{"compound": "(0001) face of beta-Si₃N₄ carrying 6.0 NH₂ sites and 6.0 NH sites per nm²", "system": "gain peak (mostly the bend of NH bonded to two Si; the higher in wavenumber of 2 such) in the infrared difference spectrum (after less before, reacting groups only, field normal to the surface, 20 cm-1 line width) of the step N-H* + SiMe2(NMe2)2 → N-SiMe(NMe2)2* + CH4, 1.5 nm² cell", "method": "r2SCAN+rVV10", "remark": "not checked against measurements; the product may have lower forms", "IR intensity gain per cell, expressed as a single line of equal peak height [km/mol]": 47}
{"compound": "amorphous SiO2 with 4.1 OH per nm²", "system": "gain peak (mostly the rock of CH3 bonded to N; the higher in wavenumber of 2 such) in the infrared difference spectrum (after less before, reacting groups only, field normal to the surface, 20 cm-1 line width) of the step O-H* + SiMe2(NMe2)2 → O-SiMe(NMe2)2* + CH4, 1.5 nm² cell", "method": "r2SCAN+rVV10", "remark": "not checked against measurements; one small patch, and a learned potential made the glass; the product may have lower forms", "IR intensity gain per cell, expressed as a single line of equal peak height [km/mol]": 32}
{"compound": "Si(100)-(2×1) with the dangling bond of each dimer atom saturated by H", "system": "gain peak (mostly the antisymmetric deformation of CH3 bonded to C) in the infrared difference spectrum (after less before, reacting groups only, field normal to the surface, 20 cm-1 line width) of the step Si-H* + Si(nPr)(OMe)3 → Si-Si(nPr)(OMe)2* + MeOH, 1.2 nm² cell", "method": "r2SCAN+rVV10", "remark": "not checked against measurements; this method's intensities are noisy on Si and Ge, and weak ones by twofold or more; the product may have lower forms", "IR intensity gain per cell, expressed as a single line of equal peak height [km/mol]": 8.4}
{"compound": "Ge(100)-(2×1) with the dangling bond of each dimer atom saturated by H", "system": "gain peak (mostly the rock of CH3 bonded to N; the 2nd highest in wavenumber of 3 such) in the infrared difference spectrum (after less before, reacting groups only, field normal to the surface, 20 cm-1 line width) of the step Ge-H* + Hf(NMe2)4 → Ge-Hf(NMe2)3* + HNMe2, 1.3 nm² cell", "method": "r2SCAN+rVV10", "remark": "not checked against measurements; this method's intensities are noisy on Si and Ge, and weak ones by twofold or more; the product may have lower forms", "IR intensity gain per cell, expressed as a single line of equal peak height [km/mol]": 3.7}